- beryllium copper chloride (BeCu2Cl4) (I-42m), at 16 GPa: DFT-LDA cell volume per atom 14.6 Å^3/atom
- vanadium sulfide (V3S2) (I4/mmm): BEEF-vdW cell volume per atom 15.5 Å^3/atom